Formula	Symmetry	Method	Result
Ti5O6	Cm	r2SCAN+U	max. atomic moment 1.02 μ_B; J_s 0.00 T
NaSrCaHf2TaO9	Pnma	HSE06	calculated band gap E_g 5.21 eV